compound, case, theory, remark, lower limit of log10 of the uptake rate on TiN(100) over that on SiO₂ at 350 °C, log10(r_TiN(100)/r_SiO₂) upper bound (350 °C)
bare TiN(100) versus amorphous SiO2 with 4.1 OH per nm², "initial uptake of trihydrido(trimethylamine)aluminium with no inhibitor, precursor at 10 Pa", transition-state theory on rev-vdW-DF2//r²SCAN+rVV10 (no better than guessing on published processes), "this method missed its lab check on sticking probabilities; first steps on ideal surfaces, not a film's selectivity; one patch of a glass that a learned potential made; the limits are for a further step that takes 1 s or no time; the slab has a lower form; this approach missed its lab check on selectivity; uptake on TiN(100) may be too high", -2.2, 0.2